interstitial O at the coincidence interface of tetragonal MoSi2(110) with β-Si3N4(0001) (Γ = 1/0.53 atoms/nm², 3:1 interface supercell, twisted by 29.9°, Si3N4 lattice strained 3.1% and 2.8%) was studied in RPBE (remark: not checked against measurements; an idealized interface, with no sites tried inside the Si3N4), where its E_seg at the most stable site, relative to a bulk MoSi2 interstitial site (negative = bound) equals -3.63 eV. The etch step (*Ge)2SiF2 + F(g) → (*Ge)SiF3 + *Ge• (F• breaking the Si-Ge back bond, from the Si side; once the site has reacted with 1 F2; Ge in place of two of the site's Si neighbours) on (2×1)-reconstructed Si(100) carrying one F on every dimer atom (A = 1.18 nm² per surface cell) was studied in r²SCAN+rVV10 (remark: not checked against measurements; the path was followed in a higher electronic state), where its reaction energy from the separated reactants to the product equals -4.22 eV.